the first transition state in the aqueous cleavage of the Si-N bond of Si(NH2)3-NHBH2 (a cluster model of SiBN) by water, 3 further explicit waters, in pure water, associative path; at this point: Si-O forms / B3LYP-D4/C-PCM / Si–N(leaving group) distance 1.749 Å / magnitude of the imaginary frequency ν‡ 89 cm-1 / length of the forming Si–O bond 2.821 Å / angle θ between the incipient bond and the bond to the leaving group (LG) 175 °
adlayer of CH$_3$C on the Si termination of C54-structured TiSi$_2$(111), 1.36 nm² surface supercell / r²SCAN+rVV10//rev-vdW-DF2 (remark: not checked against measurements) / mean reaction energy per adsorbate for forming the adlayer from CH$_4$(g) and H$_2$(g), at 0.7 nm⁻² 2.11 eV / mean reaction energy per adsorbate for forming the adlayer from CH$_4$(g) and H$_2$(g), at 2.9 nm⁻² 2.06 eV / mean reaction energy per adsorbate for forming the adlayer from CH$_4$(g) and H$_2$(g), at 4.4 nm⁻² 2.03 eV / mean reaction energy per adsorbate for forming the adlayer from CH$_4$(g) and H$_2$(g), at 8.8 nm⁻² 2.27 eV
cyclo[CH$_2$CH$_2$CH$_2$CH$_2$CH$_2$CH$_2$](ads) on Co(0001) / r²SCAN+rVV10//rev-vdW-DF2 (remark: the same calculation in rev-vdW-DF2 missed its lab check on binding energies) / adsorption free energy in the harmonic approximation at 200 °C and 10 Pa 0.38 eV / adsorption free energy in the harmonic approximation at 300 °C and 10 Pa 0.60 eV / adsorption free energy in the harmonic approximation at 400 °C and 10 Pa 0.82 eV
one H atom on free-standing monolayer h-BN with a four-atom hole (one N and its three neighbours) whose 6 rim atoms are replaced by O, at the penetration transition state / rev-vdW-DF2 on r²SCAN+rVV10 geometries / net spin moment 1 μB
amorphous InGaZnO_x (In/Ga/Zn molar ratio 2/1/1), O atom (bonded to 2 In, 1 Ga and 1 Zn; 3.85 Å from the defect) at interstitial H (charge -1; as H on metal; nearest metals In at 1.8 Å, Ga at 2.4 Å, In at 2.6 Å, In at 3.2 Å and Zn at 3.4 Å) / r2SCAN meta-GGA (remark: such values missed their lab check; a learned potential made the glass; usually not the lowest form at this charge; includes a lasting rearrangement of the glass) / oxygen-17 quadrupolar coupling C_Q 1.93 MHz / EFG asymmetry parameter η 0.68
polar orthorhombic ZrO$_2$ (space group Pca2₁), (001)-oriented film under -2% epitaxial (biaxial) strain, coherent switching in which polar and spacer layers interchange / HSE06 on r²SCAN+rVV10 geometries (remark: not checked against measurements) / polarization reversal barrier 42.7 meV per formula unit
electron-induced dipolar dissociation (DD) of an isolated PdBr molecule into Pd⁺ and Br⁻ / PBE0-D3(BJ)//ωB97X-D3(BJ) (remark: not checked against measurements; includes a large, rough spin-orbit shift) / 0 K thermochemical threshold energy 7.57 eV
gaseous TaClBr2, name: dibromochlorotantalum / ωB97M-V//ωB97X-D3(BJ) (remark: a ground state's spin is unsure) / Ta 5d character of the vertically ionized orbital 75 % / Br 4p character of the vertically ionized orbital 21 % / share of the vertical-ionization hole orbital not accounted for by the isolated atoms' occupied shells 4 % / rms radius of the orbital vacated by ionization without geometry relaxation 1.6 Å
B-doped layered hexagonal Al$_{0.75}$Sc$_{0.25}$N (8.33% of cation sites, layers held flat), in-plane lattice fixed to that of wurtzite (0001) at -1% biaxial strain, one Al$_{32}$Sc$_{12}$B$_4$N$_{48}$ special quasirandom structure / r2SCAN meta-GGA (remark: not checked against measurements) / energy relative to the wurtzite film 254.6 meV per formula unit
first transition state in the aqueous cleavage of the P-O bond of [PH(O)2-OCH2CH3]⁻ by OH⁻, 3 further explicit waters, etchant at 1 mol/L, associative path; at this point: P-O forms / B3LYP-D4/C-PCM (remark: continuum solvation is poor at so high a charge) / P–O(leaving group) distance 1.797 Å / magnitude of the imaginary frequency ν‡ 160 cm-1 / length of the forming P–O bond 2.022 Å / angle θ between the incipient bond and the bond to the leaving group (LG) 167 °
Mo (Im$\bar{3}$m, No. 229), N$_{\mathrm{i}}$, energetically preferred site, N with 6 neighboring Mo / r2SCAN meta-GGA / QTAIM atomic charge q(N) -1.51 e / Bader atomic volume of nitrogen 8.3 Å^3
rearranged bare monoclinic HfO$_2$(001) after replacement of 5.7 O/nm² with 2 Cl each, reaction O(surface) + 2 HCl(g) → 2 Cl(surface) + H2O(g), surface unit cell of 1.05 nm² / rev-vdW-DF2//r²SCAN+rVV10 (remark: not checked against measurements; a rebuilt layer, which a real surface needn't reach) / integral reaction energy at this coverage, averaged from zero coverage -1.21 eV / mean differential reaction energy over the coverage step from 2.8 per nm² to this coverage -0.70 eV
CH$_3$NC(CH$_3$)NC* → CH$_2$NC(CH$_3$)NC* + H* on Co/Si-terminated CoSi(100) / harmonic transition-state theory on rev-vdW-DF2 (remark: this method missed its lab check on barriers) / log10(k$_f$/s⁻¹) at 200 °C 6.1 / log10(k$_f$/s⁻¹) at 300 °C 7.1 / log10(k$_f$/s⁻¹) at 400 °C 7.8 / log₁₀(k_−1/s⁻¹), reverse step, per site with θ = 1 for each reacting adsorbate, T = 300 °C 9.2
Si(111) surface with each topmost Si atom bonded to one H atom, etch step (*Si)3Si• + HBr(g) → (*Si)3SiBr + H(g) (the dangling bond taking Br from HBr), 1.15 nm² supercell / HSE06-D3(BJ)//r²SCAN+rVV10 with a ωB97M-V cluster correction (remark: not checked against measurements) / ΔE$_{ads}$ prior to reaction (< 0 when bound) -0.14 eV / overall reaction energy (isolated reactants to isolated products) 0.10 eV / energy of reaction from infinitely separated reactants to surface-bound products prior to desorption 0.16 eV / desorption energy E$_{des}$ of the volatile product -0.05 eV
YRh3Si2 (Imma), r2SCAN structure, axes c < a < b / PBEsol + Boltzmann transport with a constant mean free path (remark: the same calculation in r2SCAN missed its lab check; so anisotropic that a polycrystal's value can lie far from the mean) / Hall carrier concentration n$_H$ at 295 K (from the magnitude of the mean R$_H$) 0.399 ×10²² cm⁻³ / 295 K Hall mobility per nm of MFP 4.31 cm² V⁻¹ s⁻¹
TiAl3 (I4/mmm), interstitial O, under 1 bar each of H2O and H2, if no compound forms / RPBE on rescaled r²SCAN geometries (remark: not checked against measurements) / common logarithm of the equilibrium O-to-host atom ratio in solid solution at 100 °C -7.7 / common logarithm of the equilibrium O-to-host atom ratio in solid solution at 400 °C -4.9 / common logarithm of the equilibrium O-to-host atom ratio in solid solution at 800 °C -3.5